Calculated properties

At the r2SCAN level, the Zn4TaZr5 (110) surface (space group P4/mmm, No. 123) (film 4.7 angstroms in thickness) shows a mean distance to the nearest neighbour of 2.811 Å, a distance between the film's outermost nuclei of 2.736 Å and a shortest distance between two atoms of 2.799 Å.

At the r2SCAN level, the (10-10) surface of Mg2RuGa (space group P63/mmc) (11.2 Å film) shows a mean distance to the nearest neighbour of 2.574 Å, a distance between the film's outermost nuclei of 9.706 Å and a shortest distance between two atoms of 2.389 Å.

According to r2SCAN, the Cu3NiSc4 (110) surface (space group P4/mmm, No. 123) (film 11.2 angstroms in thickness) has a mean distance to the nearest neighbour of 2.665 Å, a distance between the film's outermost nuclei of 9.206 Å and a shortest distance between two atoms of 2.516 Å.

At the r2SCAN level, the (10-10) surface of Y2SnC (space group P63/mmc) (9.3 Å film) shows a mean distance to the nearest neighbour of 2.586 Å, a distance between the film's outermost nuclei of 8.090 Å and a shortest distance between two atoms of 2.343 Å.

At the r2SCAN level, the (110) surface of MgScRhPt (space group F-43m) (8.9 Å film) shows a mean distance to the nearest neighbour of 2.681 Å, a distance between the film's outermost nuclei of 7.168 Å and a shortest distance between two atoms of 2.599 Å.

According to PBEsol, a (110)-oriented slab of AlIr2W (~10 Å thick, outermost Al replaced by Ag) has a mean distance to the nearest neighbour of 2.597 Å, a height between the outermost atoms of 9.030 Å and a distance from a replaced site to the nearest atom of the rest of the film of 2.801 Å.

According to PBEsol, the (0001) surface of Ni2Se3 (space group R-3c) (10.4 Å film) has a mean distance to the nearest neighbour of 2.375 Å, a distance between the film's outermost nuclei of 7.640 Å and a shortest distance between two atoms of 2.360 Å.

At the r2SCAN level, the (010) surface of TiMo (space group Pmmn) (8.9 Å film) shows a mean distance to the nearest neighbour of 2.616 Å, a distance between the film's outermost nuclei of 6.767 Å and a shortest distance between two atoms of 2.549 Å.

At the PBEsol level, a (001)-oriented slab of La5Mg6Sr (~8 Å thick ({110} of the parent cubic lattice), outermost La replaced by Nd) shows a mean distance to the nearest neighbour of 3.366 Å, a height between the outermost atoms of 5.515 Å and a distance from a replaced site to the nearest atom of the rest of the film of 3.343 Å.

According to r2SCAN, the Al5V (10-10) surface (space group P6_322, No. 182) (film 12.6 angstroms in thickness) (remark: doubtful) has a mean distance to the nearest neighbour of 2.700 Å, a distance between the film's outermost nuclei of 11.15 Å and a shortest distance between two atoms of 2.673 Å.

At the HSE06 level, the (100) surface of Cd4ZnS5 (space group Imm2) (6.1 Å film) shows a mean distance to the nearest neighbour of 2.420 Å, a distance between the film's outermost nuclei of 4.413 Å and a shortest distance between two atoms of 2.263 Å.

According to r2SCAN+D3(BJ), a free-standing 2D crystal of Bi5SbSe3Te6 (space group Cm, No. 8) (1 ML) has a mean distance to the nearest neighbour of 2.995 Å, a height between the outermost atoms of 7.458 Å, a lattice constant a of 4.281 Å and a lattice constant b of 22.22 Å.

At the r2SCAN level, the WTa (311) surface (space group Fd-3m, No. 227) (film 7.7 angstroms in thickness) shows a mean distance to the nearest neighbour of 2.613 Å, a distance between the film's outermost nuclei of 6.957 Å and a shortest distance between two atoms of 2.494 Å.

According to r2SCAN, the Ta3Li2N5 (110) surface (space group C2/m, No. 12) (film 7.7 angstroms in thickness) has a mean distance to the nearest neighbour of 1.984 Å, a distance between the film's outermost nuclei of 7.405 Å and a shortest distance between two atoms of 1.872 Å.

According to r2SCAN, the Al2ZnAu2La (11-20) surface (space group P-3m1, No. 164) (film 4.4 angstroms in thickness) has a mean distance to the nearest neighbour of 2.709 Å, a distance between the film's outermost nuclei of 2.645 Å and a shortest distance between two atoms of 2.581 Å.

At the PBEsol level, the (100) surface of Pr2CuO4 (space group I4/mmm) (9.8 Å film) shows a mean distance to the nearest neighbour of 2.117 Å, a distance between the film's outermost nuclei of 7.968 Å and a shortest distance between two atoms of 1.858 Å.

At the r2SCAN level, the BiMnCuSe3 (010) surface (space group P2_1/m, No. 11) (film 3.9 angstroms in thickness) (remark: not the ground state) shows a mean distance to the nearest neighbour of 2.486 Å, a distance between the film's outermost nuclei of 3.069 Å and a shortest distance between two atoms of 2.359 Å.

According to r2SCAN, the CaSrGe (10-10) surface (space group P-62m, No. 189) (film 6.9 angstroms in thickness) has a mean distance to the nearest neighbour of 3.020 Å, a distance between the film's outermost nuclei of 6.464 Å and a shortest distance between two atoms of 2.929 Å.

At the r2SCAN level, the Fe4MoV5 (110) surface (space group P4/mmm, No. 123) (film 6.2 angstroms in thickness) (remark: doubtful) shows a mean distance to the nearest neighbour of 2.510 Å, a distance between the film's outermost nuclei of 4.406 Å and a shortest distance between two atoms of 2.471 Å.

According to HSE06, the Li2NaSb (110) surface (space group Fm-3m, No. 225) (film 12.0 angstroms in thickness) has a mean distance to the nearest neighbour of 2.854 Å, a distance between the film's outermost nuclei of 9.856 Å and a shortest distance between two atoms of 2.750 Å.

At the HSE06 level, the AgScBaS2Se (110) surface (space group Cmcm, No. 63) (film 11.5 angstroms in thickness) shows a mean distance to the nearest neighbour of 2.636 Å, a distance between the film's outermost nuclei of 11.32 Å and a shortest distance between two atoms of 2.456 Å.

At the r2SCAN level, the ScBa2O4 (001) surface (space group I4/mmm, No. 139) (film 19.8 angstroms in thickness) shows a mean distance to the nearest neighbour of 2.263 Å, a distance between the film's outermost nuclei of 17.54 Å and a shortest distance between two atoms of 2.081 Å.

At the r2SCAN level, the (110) surface of Zr2Al3 (space group P4/m) (9.4 Å film) shows a mean distance to the nearest neighbour of 2.831 Å, a distance between the film's outermost nuclei of 8.398 Å and a shortest distance between two atoms of 2.723 Å.

According to r2SCAN, the PdRa2O3 (001) surface (space group Immm, No. 71) (film 13.5 angstroms in thickness) has a mean distance to the nearest neighbour of 2.295 Å, a distance between the film's outermost nuclei of 10.87 Å and a shortest distance between two atoms of 2.043 Å.

According to PBEsol, a (110)-oriented slab of ScRbCs2F6 (~13 Å thick, indexed on the ordered crystal's axes, outermost F replaced by Br) has a mean distance to the nearest neighbour of 2.337 Å, a height between the outermost atoms of 13.64 Å and a distance from a replaced site to the nearest atom of the rest of the film of 2.583 Å.

At the r2SCAN level, the (110) surface of Ti2Fe (space group I4/mmm) (8.3 Å film) shows a mean distance to the nearest neighbour of 2.422 Å, a distance between the film's outermost nuclei of 6.228 Å and a shortest distance between two atoms of 2.403 Å.

According to r2SCAN, the InIr2Nb2 (100) surface (space group P4/mbm, No. 127) (film 11.5 angstroms in thickness) has a mean distance to the nearest neighbour of 2.711 Å, a distance between the film's outermost nuclei of 9.767 Å and a shortest distance between two atoms of 2.625 Å.

At the r2SCAN level, the (110) surface of Zr2NbIn (space group P4/mmm) (5.0 Å film) shows a mean distance to the nearest neighbour of 2.832 Å, a distance between the film's outermost nuclei of 2.713 Å and a shortest distance between two atoms of 2.747 Å.

At the r2SCAN level, the TlY2CsSe4 (11-20) surface (space group P-6m2, No. 187) (film 10.3 angstroms in thickness) shows a mean distance to the nearest neighbour of 2.922 Å, a distance between the film's outermost nuclei of 9.712 Å and a shortest distance between two atoms of 2.702 Å.

According to PBEsol, the Ir4FeRu (110) surface (space group Pmmm, No. 47) (film 6.5 angstroms in thickness) has a mean distance to the nearest neighbour of 2.607 Å, a distance between the film's outermost nuclei of 4.258 Å and a shortest distance between two atoms of 2.561 Å.

According to r2SCAN, the InFe3 (10-10) surface (space group P6_3/mmc, No. 194) (film 9.3 angstroms in thickness) has a mean distance to the nearest neighbour of 2.499 Å and a distance between the film's outermost nuclei of 8.199 Å.

At the r2SCAN level, the Y4SiSe3 (100) surface (space group I4/mmm, No. 139) (film 8.6 angstroms in thickness) shows a mean distance to the nearest neighbour of 2.811 Å, a distance between the film's outermost nuclei of 6.109 Å and a shortest distance between two atoms of 2.700 Å.